Simulation summary

Calculations on rhombohedral Sc3In3ZrSe8 in R-3m with r2SCAN+rVV10 yield a rms displacement along one axis at 0 K (Sc) of 0.048 Å, a rms displacement along one axis at 0 K (In) of 0.055 Å, a rms displacement along one axis at 0 K (Zr) of 0.041 Å and a rms displacement along one axis at 0 K (Se) of 0.043 Å.
Calculations on LaY2In3Te6 in C2/m with HSE06 + SOC yield a undoped Seebeck coefficient (third, 300 K) of 152 μV/K, a undoped Seebeck coefficient (third, 600 K) of 44 μV/K and a undoped Seebeck coefficient (third, 900 K) of 16 μV/K.